Computed values

MgTiAg4 (Cmmm, No. 65) was studied in GGA-PBEsol, where its ΔE_f equals -0.1 eV atom⁻¹.